TM gives Br_P (next to 3 Hf and 3 Zr) in HfP2Sb2Zr3 (space group P3m1, #156) (1 in 8) an energy of substitution of 2.63 eV.